Simulation summary

We ran RPA@r²SCAN on CrMoN4V2 [P-3m1, trigonal] (P-3m1-ordered, unlike-pair fraction 18%) and found that its total energy minus that of the P3m1 configuration in which 9% of pairs are unlike is -45.91 meV per atom.